Calculated properties

| Compound | Space group | System | Functional | Remark | Result |
|---|---|---|---|---|---|
| orthorhombic ScTaO4 | No. 30 | (010)-oriented surface, outermost layer O, subsurface O and ScTa, from the bulk band edges | DFT-r2SCAN | - | ionization potential (IP) 8.94 eV |
| tetragonal ZnNi2O4 | No. 88 | - | DFT-r2SCAN | - | mean atomic volume 9.8 Å³ per atom |
| ZrO2 | - | interstitial F (F(i)) diffusion, tetragonal, q = -1 | DFT-r2SCAN | With this defect the whole of the smaller supercell can distort from the tetragonal structure, and fall in r2SCAN by 0.4 eV; this method missed its lab check | migration energy for three-dimensional diffusion 1.34 eV |
| orthorhombic Na2AuSb | No. 63 | V(Sb) defect | r2SCAN+rVV10 with HSE06 band edges | - | (+/0) thermodynamic transition level above the valence band edge 0.66 eV; (+/0) thermodynamic transition level below the conduction band edge 0.01 eV |
| hexagonal Sm3FeAlS7 | No. 173 | (10-10)-oriented surface, outermost layer half a layer of Fe, subsurface 2 S, from the bulk band edges | DFT-r2SCAN | 4f levels left out | CBM depth below vacuum 4.34 eV |
| orthorhombic CdZnS2 | No. 26 | (110)-oriented surface, outermost layer CdZnS2, subsurface CdZnS2, from the bulk band edges | DFT-r2SCAN | - | ionization potential (IP) 6.25 eV |
| orthorhombic BiPS4 | No. 73 | Fe(Bi) defect, 8e (0, 0.25, 0.11) | r2SCAN+rVV10 with HSE06 band edges | further charges may be stable | number of unpaired electrons per defect of charge 0 5; number of unpaired electrons per defect of charge -1 4 |
| w-AlN | - | B(Al)–C(N) | DFT-HSE06 | B_Al–C_N(+5) has rearranged away from the named sites; B_Al–C_N(+5) may not be converged; C_N(+4) may not be converged | association energy (positive = bound) for B(Al)^{•} + C(N)^{••••} → (B(Al)–C(N))^{•••••} 2.96 eV |